| Formula | Space group | Case | Method | Remark | Surface energy per unit area [J m⁻²] |
|---|---|---|---|---|---|
| Sc2RuNi (110) | P4/mmm, no. 123 | film 13.5 angstroms in thickness | PET-OMat-S (machine-learned potential) | - | 1.60 |
| CsZnAs (11-20) | P-6m2, no. 187 | film 10.6 angstroms in thickness | DFT (PBEsol) | - | 0.36 |
| Ba2CaS3 (010) | Immm, no. 71 | film 12.3 angstroms in thickness | DFT (LDA) | doubtful: it includes the strain energy of another functional's geometry | 0.49 |
| Ca4Au2Ge | R-3m | (10-11) surface, 4.3 Å film | hybrid DFT (HSE06) | doubtful: it includes the strain energy of another functional's geometry | 0.70 |
| TaNb2 | I4/mmm | (001) surface, 9.8 Å film | HISS+SOC | doubtful: it includes the strain energy of another functional's geometry | 2.53 |
| CdZn2S3 (10-10) | P31m, no. 157 | film 5.8 angstroms in thickness | BLYP+D3 | doubtful: it includes the strain energy of another functional's geometry | 0.77 |
| ThPtIn (10-10) | P-62m, no. 189 | film 13.0 angstroms in thickness | DFT (r2SCAN) | - | 1.46 |
| ScSnO2 (11-20) | R-3m, no. 166 | film 8.0 angstroms in thickness | MACE-MPA-0 (machine-learned potential) | - | 1.00 |
| ordered Hf2In0.5Ga0.5N (11-20) | P-6m2, no. 187 | film 8.0 angstroms in thickness | r2SCAN+SOC | doubtful: it includes the strain energy of another functional's geometry | 1.95 |
| HfTeH2 (11-20) | R3m, no. 160 | film 10.6 angstroms in thickness | hybrid DFT (HSE06) | - | 0.59 |
| CoAlGe | P4/nmm | (100) surface, 11.7 Å film | DFT (PBEsol) | - | 1.56 |
| Ag4Al (110) | I4/m, no. 87 | film 13.5 angstroms in thickness | SevenNet-l3i5 (machine-learned potential) | - | 1.06 |